DFT results

Pb2SSe, sheet, uniaxial strain εyy = +2%, y in-plane and ⊥ shortest lattice vector / PBE / strain energy Es 1.301 meV per atom / σ2D (uniaxial, tensile positive) 0.413 N/m
orthorhombic Pb2TiSnO6 (Pmm2), (010) plane strained biaxially by +0.5% / MACE-MPA-0 (machine-learned potential) / strain energy Es 0.370 meV per atom / mean in-plane stress σ∥ (positive = tensile) 0.853 GPa
tetragonal MnFe4 (I4/mmm), (001) plane strained biaxially by +2% / CHGNet 0.3.0 (machine-learned potential) (remark: doubtful: it relaxed to a cell whose proportions differ from the given one's by over 8%) / strain energy Es 0.918 meV per atom / mean in-plane stress σ∥ (positive = tensile) 0.550 GPa
tetragonal Pb2MoWO8 (I-4), ε_[110] = -1%, uniaxial / PET-OMat-S (machine-learned potential) / strain energy Es 0.408 meV per atom / uniaxial tensile stress (negative in compression) -0.844 GPa
orthorhombic LiFe2ZnAs2 (Pmma), (001) plane strained biaxially by +1% / PET-OMAD-S (machine-learned potential) / strain energy Es 1.513 meV per atom / mean in-plane stress σ∥ (positive = tensile) 1.735 GPa
NbZr2O6 (P-3m1), +3.6% biaxial strain in the (0001) plane / WC / strain energy Es 22.57 meV per atom / mean in-plane stress σ∥ (positive = tensile) 9.240 GPa
wurtzite GaN (P6_3mc), ε_[1-100] = +2.4%, uniaxial / optB88-vdW / strain energy Es 5.333 meV per atom / uniaxial tensile stress (negative in compression) 6.167 GPa
tetragonal Ti2CN (P4/mmm), ε_[100] = +0.8%, uniaxial / GFN1-xTB (tight binding) / strain energy Es 0.657 meV per atom / uniaxial tensile stress (negative in compression) 2.527 GPa
hexagonal Ag2GaAlO4 (P-6m2), (10-10) plane strained biaxially by +0.8% / PET-OMat-S (machine-learned potential) / strain energy Es 1.590 meV per atom / mean in-plane stress σ∥ (positive = tensile) 2.649 GPa
trigonal Ga2PAs (P3m1), (10-10) plane strained biaxially by -3% / r²SCAN+D3(BJ) / strain energy Es 24.08 meV per atom / mean in-plane stress σ∥ (positive = tensile) -6.125 GPa
monoclinic WO3 (P2_1/c), (001) plane strained biaxially by +1% / PET-OMat-S (machine-learned potential) (remark: doubtful) / strain energy Es 3.779 meV per atom / mean in-plane stress σ∥ (positive = tensile) 3.937 GPa
orthorhombic Pb2ZrTiO6 (Pmm2), (001) plane strained biaxially by +3.6% / SevenNet-l3i5 (machine-learned potential) / strain energy Es 16.88 meV per atom / mean in-plane stress σ∥ (positive = tensile) 5.708 GPa
hexagonal ZrCo6Ge3Si3 (P-6m2), (0001) plane strained biaxially by +2% / r2SCAN / strain energy Es 10.34 meV per atom / mean in-plane stress σ∥ (positive = tensile) 6.552 GPa
tetragonal K2CdSiSe4 (I-4), uniaxial ε_[110] = +1.5%, ε⊥ = 0 / PET-OMAD-S (machine-learned potential) / strain energy Es 0.708 meV per atom / uniaxial tensile stress (negative in compression) 0.513 GPa
monoclinic Pb2Sn2S3Se (Pm), sheared by +3% between the [010] and [100] axes / PBE / strain energy Es 1.525 meV per atom / σ_shear 0.614 GPa
orthorhombic TiWO5 (Pmn2_1), (001) plane strained biaxially by +1.2% / PET-OMAD-S (machine-learned potential) / strain energy Es 2.949 meV per atom / mean in-plane stress σ∥ (positive = tensile) 2.950 GPa
InGaPSb (Pmm2), -2.4% biaxial strain in the (001) plane / LDA / strain energy Es 9.651 meV per atom / mean in-plane stress σ∥ (positive = tensile) -2.410 GPa
gamma-CuI, (111) plane strained biaxially by -0.75% / PET-OMAD-S (machine-learned potential) / strain energy Es 0.778 meV per atom / mean in-plane stress σ∥ (positive = tensile) -0.633 GPa
monoclinic PdCrO2 (C2/m), ε_[010] = -3%, uniaxial / PET-OMat-S (machine-learned potential) (remark: doubtful: it relaxed to a cell whose proportions differ from the given one's by over 8%) / strain energy Es 6.564 meV per atom / uniaxial tensile stress (negative in compression) -6.029 GPa
orthorhombic Ir2NiCuAl4 (Cmmm), ε_[010] = +1.2%, uniaxial / PET-OMat-S (machine-learned potential) / strain energy Es 0.507 meV per atom / uniaxial tensile stress (negative in compression) 1.028 GPa
trigonal Nb6WC2N5 (P3m1), (0001) plane strained biaxially by +1.5% / LAK (remark: doubtful: it includes the strain energy of another functional's geometry) / strain energy Es -20.00 meV per atom
monoclinic ZrTiGe4O12 (C2), sheared by +2.4% between the [001] and [010] axes / MACE-MPA-0 (machine-learned potential) / strain energy Es 1.058 meV per atom / σ_shear 1.000 GPa
half-Heusler YPtBi, ε_[001] = +1.6%, uniaxial / PBEsol / strain energy Es 2.194 meV per atom / uniaxial tensile stress (negative in compression) 1.816 GPa
Cd2Ta2O7 (Fd-3m), +2% uniaxial strain along [110] / PBEsol / strain energy Es 3.303 meV per atom / uniaxial tensile stress (negative in compression) 4.339 GPa